Simulation summary

We ran transition-state theory on RPBE with r²SCAN+rVV10's prefactor on an isolated Cu adatom on Al(111) under 3% biaxial tensile strain (remark: not checked against measurements; the prefactor is assumed, and may be tenfold off) and found that its exchange rate per path with a surface atom at 25 °C is 1.8e+09 s⁻¹, its exchange rate per path with a surface atom at 100 °C is 7.8e+09 s⁻¹, its exchange rate per path with a surface atom at 250 °C is 4.2e+10 s⁻¹ and its exchange rate per path with a surface atom at 400 °C is 1.1e+11 s⁻¹. When an isolated Mn adatom on Au(100) is calculated with transition-state theory on PBEsol with r²SCAN+rVV10's prefactor (remark: the same calculation in r2SCAN+rVV10 missed its lab check on barriers; the prefactor is assumed, and may be tenfold off), the exchange rate per path with a surface atom at 25 °C is 1.3e+08 s⁻¹, the exchange rate per path with a surface atom at 100 °C is 1e+09 s⁻¹, the exchange rate per path with a surface atom at 250 °C is 1.1e+10 s⁻¹ and the exchange rate per path with a surface atom at 400 °C is 4.2e+10 s⁻¹.